Calculated properties

| Formula | Space group | Functional | G_VRH [GPa] | Isotropic Young's modulus in the Voigt–Reuss–Hill (VRH) scheme [GPa] | Second-order elastic constant C11 [GPa] | Second-order elastic constant C12 [GPa] | Second-order elastic constant C13 [GPa] |
|---|---|---|---|---|---|---|---|
| KHgTlCl6 | P312, no. 149 | DFT-r2SCAN | 4.76 | 13.07 | 34.25 | 22.27 | 11.93 |